| Formula | Case | Method | Remark | C_Q(¹⁷O) [MHz] | Asymmetry ηQ of the quadrupole coupling tensor |
|---|---|---|---|---|---|
| a-InGaO (In:Ga = 1:2) | O atom (of a hydroxyl; neighbours Ga at 1.87 Å (which has 4 O), In at 2.17 Å (6 O); H at 1.016 Å; 1.02 Å from the defect) at interstitial H (charge +1; as a hydroxyl; nearest metals Ga at 2.3 Å, In at 2.5 Å, Ga at 2.7 Å, Ga at 2.8 Å and In at 3.1 Å) | LAK on r²SCAN geometries | such values missed their lab check; a learned potential made the glass | 4.17 | 0.86 |